crystal; space group; case; functional; remark; result
CuAl2; I4/mcm, No. 140; randomly placed Hf atoms on Al sites, concentration 18% on the aluminum sublattice, 11.9 per 100 sites overall, frozen ions, orientationally averaged; r2SCAN + Kubo-Greenwood on PBEsol geometries; -; "residual resistivity 102 μΩ cm; residual resistivity per defect concentration 8.6 μΩ cm per % of sites"
Ru2Al3; I4/mmm; randomly placed interstitial N atoms, 6.0 per 100 lattice sites, atoms at rest, averaged over directions; r2SCAN + Kubo-Greenwood on PBEsol geometries; "not checked against measurements; over 15% unsure, as the sampled cells differ; the cells have too few levels near the Fermi level for a sure extrapolation; the true value may be far higher, owing to localization"; "residual resistivity 326 μΩ cm; residual resistivity per defect concentration 54 μΩ cm per % of sites"
Al3Sc; Pm-3m, No. 221; randomly placed Zn atoms on Al sites, concentration 16% on the aluminum sublattice, 12.0 per 100 sites overall, frozen ions, orientationally averaged; LDA + Kubo-Greenwood on PBEsol geometries; -; "residual resistivity 12.0 μΩ cm; residual resistivity per defect concentration 1.0 μΩ cm per % of sites"
Al; Fm-3m, No. 225; randomly placed Rh atoms on Al sites, 2.9 defects per 100 lattice sites, static lattice, directionally averaged; PBEsol + Kubo-Greenwood; -; "residual resistivity 9.6 μΩ cm; residual resistivity per defect concentration 3.3 μΩ cm per % of sites"
Mo3Si; Pm-3n, No. 223; randomly placed C atoms on Mo sites, concentration 8% on the molybdenum sublattice, 6.2 per 100 sites overall, frozen ions, orientationally averaged; LDA + Kubo-Greenwood on PBEsol geometries; many defects may have changed form on relaxing; "residual resistivity 89.6 μΩ cm; residual resistivity per defect concentration 14 μΩ cm per % of sites"
Ir; Fm-3m, No. 225; randomly placed F atoms on Ir sites, 5.8 defects per 100 lattice sites, static lattice, directionally averaged; LDA + Kubo-Greenwood on PBEsol geometries; many defects may have changed form on relaxing; "residual resistivity 27.1 μΩ cm; residual resistivity per defect concentration 4.7 μΩ cm per % of sites"
amorphous Ti36Si24O40; -; melt-quenched, atoms at rest; r2SCAN + Kubo-Greenwood on PBEsol geometries; "this method missed its lab check on glasses; the true value may be far higher, owing to localization; glasses richer in Si come out far too low; its elements have begun to separate, so it may depend on the cell's size; a learned potential made the glass"; residual resistivity 386 μΩ cm
Ni3Al; Pm-3m, No. 221; randomly placed Ni vacancies, 12.0 per 100 lattice sites, i.e. 16% of the Ni sublattice, ferromagnetic initialization, static lattice, directionally averaged, two-current model; LDA + Kubo-Greenwood on PBEsol geometries; "spin mixing could raise it; spin-orbit coupling, which is left out, would probably raise it; any ferromagnetism of this host is weak, and may not be real; a cell changed shape, which a film might not allow"; "residual resistivity 67.2 μΩ cm; residual resistivity per defect concentration 5.6 μΩ cm per % of sites"